PBEsol on r2SCAN+rVV10 geometries gives an unsupported (111) nanosheet comprising 5 cationic layers of orthorhombic Pbcn-ZrO₂ (HF adsorbed on both surfaces at 1 per 48 Å² each, indexed to lattice parameters 5.0, 5.6 and 5.2 Å) (remark: not checked against measurements; the Pbcn crystal isn't quite a minimum; it may have no barrier to the lower form; only metastable) a specific surface energy (mean of both faces, relative to the crystal and free HF at 0 K) of 0.5 J m⁻², an energy with respect to the bulk monoclinic (P21/c) phase and isolated HF at 0 K of 305.3 meV per cation and an E_ads per HF on the clean slab (negative if exothermic) of -2.274 eV. LAK on r2SCAN geometries predicts that an O atom (bonded to 2 In and 2 Zn; 3.38 Å from the defect) at interstitial H (charge -1; as a hydroxyl; nearest metals Zn at 2.1 Å, In at 2.5 Å, In at 2.5 Å, In at 2.6 Å and In at 3.2 Å) in indium zinc oxide (amorphous, 5 In per 1 Zn) (remark: such values missed their lab check; a learned potential made the glass; it may ionize in a larger cell; metals trap two of the electrons, and in HSE06 such forms are almost never as stable as charge +1) has a nuclear quadrupole coupling constant C_Q of ¹⁷O of -2.24 MHz. ωB97M-V//ωB97X-D3(BJ) gives H-atom loss on electron ionization of gaseous H₂S (products: SH⁺ + H + 2 e⁻) (remark: not checked against measurements) a thermochemical threshold Eth(0 K) of 14.25 eV. r2SCAN+rVV10 predicts that the reaction [C6H5N]H* + HfCp(NMe2)3 → [C6H5N]Hf(C5H5)(NMe2)2* + HNMe2 (HfCp(NMe2)3 = (cyclopentadienyl)tris(dimethylamido)hafnium) at a full inhibitor layer of aniline (bound by aniline → C6H6N* + ½ H2; 1.9 per nm²) on clean Ru(0001) surface (1.57 nm² of surface per supercell) (remark: not checked against measurements) has an apparent activation energy relative to the separated reactants of -0.36 eV, a reaction barrier from the adsorbed state of 0.80 eV, an E(adsorbed products) − E(separated reactants) of -0.86 eV and a reaction energy from the separated reactants to the separated products of -0.77 eV. HSE06 on r2SCAN geometries gives an O atom (bonded to 1 In and 2 Ga; 2.86 Å from the defect) at interstitial H (charge -1; as H on metal; nearest metals Zn at 1.6 Å, In at 2.3 Å, In at 2.6 Å, Ga at 3.4 Å and In at 3.6 Å) in amorphous In-Ga-Zn oxide (In:Ga:Zn = 2:2:1) (remark: such values missed their lab check; a learned potential made the glass; usually not the lowest form at this charge) a nuclear quadrupole coupling constant C_Q of ¹⁷O of 5.73 MHz. rev-vdW-DF2 predicts that Cu in place of one Si atom 3.0 Å below the Si-terminated NiSi2(111) surface (remark: this method missed its lab check on pure metals) has a formation energy of substitutional Cu on the Si site (referenced to the elemental solids) of -0.12 eV and an E_segr from a like site at 4.6 Å depth to this site (negative if exothermic) of 0.13 eV. PBEsol at r2SCAN's lattice gives Al on Hf's site next to Si on Hf's site in HfO2 (Pca21) (charge -3, C1 symmetry) an average distance between the defect Si atom and 3 neighboring O atoms of 1.732 Å and a d_min(Al–O) at the defect of 1.829 Å. B2GP-PLYP-D3(BJ)//ωB97X-D3(BJ) predicts that AsHBr → AsH + Br (gas phase) (remark: not checked against measurements) has a bond dissociation energy (BDE) at 0 K of 2.57 eV.